* RbNaCeF<sub>6</sub> (P-31c, No. 163): DFT-r2SCAN V/N 20.3 A^3/atom
* CsRbPdBr<sub>4</sub> (Pmmm, No. 47): r2SCAN+rVV10 number of electrons in occupied 5p states per Cs atom 6.0, Cs 5p-band center vs. VBM (occupied states) -6.92 eV, number of electrons in occupied 4p states per Rb atom 6.0, Rb 4p-band center vs. VBM (occupied states) -9.49 eV, number of electrons in occupied 4d states per Pd atom 8.9, Pd 4d-band center vs. VBM (occupied states) -1.40 eV
* SrPtSn2Ge (I4mm), 119Sn Mössbauer spectrum: DFT-r2SCAN Sn isomer shift relative to CaSnO<sub>3</sub> or SnO<sub>2</sub> 2.14 mm/s, quadrupole splitting (QS) at the Sn site -1.62 mm/s, tin electric field gradient (V<sub>zz</sub>) 19.4 ×10²¹ V/m², EFG asymmetry (Sn) 0.20
* SrAu<sub>3</sub>In<sub>3</sub> (Pmmn, No. 59): DFT-r2SCAN bandgap calculated with spin–orbit coupling (SOC) 0.00 eV